DFT results

[r2SCAN meta-GGA] Zr₃MgN₄ in Pm3̄m: elastic Debye temperature θ_D = 760.3 K
[HSE06 hybrid DFT] NiIn₂Co₅ in R3m, +1% biaxial strain in the (10-10) plane: theoretical band gap = 0.00 eV